DFT results

layer of adsorbed CH₃ on the Si-terminated IrSi(011) slab (axes labelled so that b < a < c), cell cross-section 1.57 nm^2
functional: rev-vdW-DF2
remark: not checked against measurements; the surface itself rearranges; a forced packing, past saturation
mean adsorption energy per adsorbate (negative if bound) (12.7 per nm²): -1.49 eV

AlF* on Al/Co-terminated CoAl(110), cell cross-section 0.91 nm^2
functional: optB88-vdW//rev-vdW-DF2
remark: not checked against measurements; lies above a mixture of thinner and denser layers in rev-vdW-DF2; the program warned about an electronic state
mean adsorption energy per adsorbate (negative if bound) (4.4 per nm²): -2.83 eV

Zn-covered W(110) surface (atomic Zn adlayer), cell cross-section 1.14 nm^2
functional: RPBE//rev-vdW-DF2
remark: not checked against measurements; at best metastable in rev-vdW-DF2; lies above a mixture of thinner and denser layers in rev-vdW-DF2
mean adsorption energy per adsorbate (negative if bound) (14.9 per nm²): -1.25 eV

NH₃ adlayer on the Si-terminated (101̄1) surface of hexagonal MoSi₂, cell cross-section 1.07 nm^2
functional: RPBE//rev-vdW-DF2
remark: not checked against measurements
mean adsorption energy per adsorbate (negative if bound) (0.9 per nm²): -0.49 eV

γ-TiAl(110) (Al termination) with a NH₃ adlayer, cell cross-section 1.37 nm^2
functional: RPBE//rev-vdW-DF2
remark: not checked against measurements
mean adsorption energy per adsorbate (negative if bound) (0.7 per nm²): -0.58 eV
mean adsorption energy per adsorbate (negative if bound) (2.9 per nm²): -0.41 eV
mean adsorption energy per adsorbate (negative if bound) (4.4 per nm²): -0.27 eV
mean adsorption energy per adsorbate (negative if bound) (5.8 per nm²): -0.15 eV

layer of adsorbed CO on the Si-terminated PtSi(011) slab (axes labelled so that b < a < c), cell cross-section 1.58 nm^2
functional: optB88-vdW//rev-vdW-DF2
remark: not checked against measurements; the surface itself rearranges; at best metastable in rev-vdW-DF2
mean adsorption energy per adsorbate (negative if bound) (7.6 per nm²): -0.57 eV
mean adsorption energy per adsorbate (negative if bound) (10.8 per nm²): -0.36 eV

overlayer of NH₃ on Si-terminated CoSi₂(111), cell cross-section 1.12 nm^2
functional: rev-vdW-DF2
remark: not checked against measurements; at best metastable in rev-vdW-DF2
mean adsorption energy per adsorbate (negative if bound) (5.4 per nm²): -0.31 eV

overlayer of AlCl on Al-terminated RuAl(100), cell cross-section 1.07 nm^2
functional: RPBE//rev-vdW-DF2
remark: not checked against measurements
mean adsorption energy per adsorbate (negative if bound) (0.9 per nm²): -1.08 eV
mean adsorption energy per adsorbate (negative if bound) (3.7 per nm²): -1.72 eV
mean adsorption energy per adsorbate (negative if bound) (4.7 per nm²): -1.67 eV
mean adsorption energy per adsorbate (negative if bound) (5.6 per nm²): -1.60 eV
mean adsorption energy per adsorbate (negative if bound) (6.5 per nm²): -1.59 eV
mean adsorption energy per adsorbate (negative if bound) (8.4 per nm²): -1.36 eV

an adlayer of N(CH3)3 on Al-terminated Al3Ti(110), 1.4 nm² cell
functional: RPBE//rev-vdW-DF2
remark: not checked against measurements; at best metastable in rev-vdW-DF2
mean adsorption energy per adsorbate (negative if bound) (2.9 per nm²): 0.14 eV

adlayer of tmeda on Ni/Si-terminated NiSi(010) (axes b < a < c), 1.16 nm² cell, tmeda: tetramethylethylenediamine
functional: rev-vdW-DF2
remark: not checked against measurements
mean adsorption energy per adsorbate (negative if bound) (1.7 per nm²): -1.11 eV
mean adsorption energy per adsorbate (negative if bound) (2.6 per nm²): -1.02 eV

overlayer of NH₃ on Si-terminated Mo₅Si₃(110), cell cross-section 1.01 nm^2
functional: optB88-vdW//rev-vdW-DF2
remark: not checked against measurements; a forced packing, past saturation
mean adsorption energy per adsorbate (negative if bound) (6.0 per nm²): -0.33 eV

surface-bound AlCl on the (111) facet of platinum, cell cross-section 1.29 nm^2
functional: r2SCAN+rVV10//rev-vdW-DF2
remark: not checked against measurements
mean adsorption energy per adsorbate (negative if bound) (0.8 per nm²): -4.53 eV
mean adsorption energy per adsorbate (negative if bound) (3.1 per nm²): -4.51 eV
mean adsorption energy per adsorbate (negative if bound) (4.7 per nm²): -4.48 eV
mean adsorption energy per adsorbate (negative if bound) (6.2 per nm²): -4.47 eV
mean adsorption energy per adsorbate (negative if bound) (7.8 per nm²): -4.42 eV
mean adsorption energy per adsorbate (negative if bound) (10.9 per nm²): -3.93 eV

overlayer of NH₃ on Si-terminated MnP-type RhSi(011) (axes b < a < c), cell cross-section 1.58 nm^2
functional: RPBE//rev-vdW-DF2
remark: not checked against measurements
mean adsorption energy per adsorbate (negative if bound) (0.6 per nm²): -0.73 eV
mean adsorption energy per adsorbate (negative if bound) (2.5 per nm²): -0.55 eV
mean adsorption energy per adsorbate (negative if bound) (3.8 per nm²): -0.36 eV

an adlayer of PF3 on Al/Rh-terminated RhAl(110), 1.01 nm² cell
functional: optB88-vdW//rev-vdW-DF2
remark: not checked against measurements
mean adsorption energy per adsorbate (negative if bound) (1.0 per nm²): -1.70 eV
mean adsorption energy per adsorbate (negative if bound) (2.0 per nm²): -1.71 eV
mean adsorption energy per adsorbate (negative if bound) (3.0 per nm²): -1.74 eV
mean adsorption energy per adsorbate (negative if bound) (4.0 per nm²): -1.75 eV
mean adsorption energy per adsorbate (negative if bound) (4.9 per nm²): -1.49 eV
mean adsorption energy per adsorbate (negative if bound) (5.9 per nm²): -1.19 eV

surface-bound NH₃ on the (0001) facet of ruthenium, cell cross-section 1.02 nm^2
functional: rev-vdW-DF2
mean adsorption energy per adsorbate (negative if bound) (1.0 per nm²): -1.19 eV
mean adsorption energy per adsorbate (negative if bound) (2.0 per nm²): -1.11 eV
mean adsorption energy per adsorbate (negative if bound) (2.9 per nm²): -1.05 eV
mean adsorption energy per adsorbate (negative if bound) (3.9 per nm²): -1.00 eV
mean adsorption energy per adsorbate (negative if bound) (4.9 per nm²): -0.87 eV
mean adsorption energy per adsorbate (negative if bound) (5.9 per nm²): -0.79 eV

surface-bound NH₃ on the (111) facet of rhodium, cell cross-section 1.01 nm^2
functional: rev-vdW-DF2
remark: at best metastable in rev-vdW-DF2
mean adsorption energy per adsorbate (negative if bound) (7.9 per nm²): -0.53 eV

(100) facet of δ-Ni₂Si (b < a < c setting), Ni-terminated, with adsorbed PF₃, cell cross-section 1.05 nm^2
functional: r2SCAN+rVV10//rev-vdW-DF2
remark: not checked against measurements; at best metastable in rev-vdW-DF2; a forced packing, past saturation
mean adsorption energy per adsorbate (negative if bound) (6.7 per nm²): -1.33 eV
mean adsorption energy per adsorbate (negative if bound) (7.6 per nm²): -0.96 eV

Zn-covered Ni(111) surface (atomic Zn adlayer), cell cross-section 0.85 nm^2
functional: optB88-vdW//rev-vdW-DF2
remark: not checked against measurements; lies above a mixture of thinner and denser layers in rev-vdW-DF2
mean adsorption energy per adsorbate (negative if bound) (4.7 per nm²): -1.51 eV
mean adsorption energy per adsorbate (negative if bound) (7.1 per nm²): -1.58 eV
mean adsorption energy per adsorbate (negative if bound) (9.4 per nm²): -1.59 eV

surface-bound CH₃ on the (110) facet of molybdenum, cell cross-section 1.12 nm^2
functional: r2SCAN+rVV10//rev-vdW-DF2
mean adsorption energy per adsorbate (negative if bound) (0.9 per nm²): -2.65 eV
mean adsorption energy per adsorbate (negative if bound) (3.6 per nm²): -2.65 eV
mean adsorption energy per adsorbate (negative if bound) (5.3 per nm²): -2.57 eV
mean adsorption energy per adsorbate (negative if bound) (7.1 per nm²): -2.37 eV
mean adsorption energy per adsorbate (negative if bound) (8.9 per nm²): -2.19 eV
mean adsorption energy per adsorbate (negative if bound) (9.8 per nm²): -2.06 eV

an adlayer of C6H6 on Si-terminated C49-TiSi2(021) (axes a < c < b), 1.9 nm² cell
functional: r2SCAN+rVV10//rev-vdW-DF2
remark: not checked against measurements; at best metastable in rev-vdW-DF2
mean adsorption energy per adsorbate (negative if bound) (2.6 per nm²): -0.44 eV

an adlayer of CH3 on Cu(111), 0.9 nm² cell
functional: RPBE//rev-vdW-DF2
remark: a forced packing, past saturation
mean adsorption energy per adsorbate (negative if bound) (12.2 per nm²): -0.14 eV

overlayer of NO on Si-terminated NbSi₂(101̄2), cell cross-section 1.53 nm^2
functional: rev-vdW-DF2
remark: not checked against measurements; the surface itself rearranges; at best metastable in rev-vdW-DF2; lies above a mixture of thinner and denser layers in rev-vdW-DF2
mean adsorption energy per adsorbate (negative if bound) (9.1 per nm²): -2.18 eV

overlayer of AlF on Al-terminated Al₃Ta(110), cell cross-section 1.4 nm^2
functional: rev-vdW-DF2
remark: not checked against measurements; at best metastable in rev-vdW-DF2; lies above a mixture of thinner and denser layers in rev-vdW-DF2
mean adsorption energy per adsorbate (negative if bound) (6.5 per nm²): -1.79 eV

an adlayer of C6H6 on Mo/N-terminated β-Mo2N(001), 1.62 nm² cell
functional: rev-vdW-DF2
remark: not checked against measurements
mean adsorption energy per adsorbate (negative if bound) (0.6 per nm²): -2.56 eV
mean adsorption energy per adsorbate (negative if bound) (1.2 per nm²): -2.58 eV
mean adsorption energy per adsorbate (negative if bound) (1.9 per nm²): -2.58 eV
mean adsorption energy per adsorbate (negative if bound) (2.5 per nm²): -2.18 eV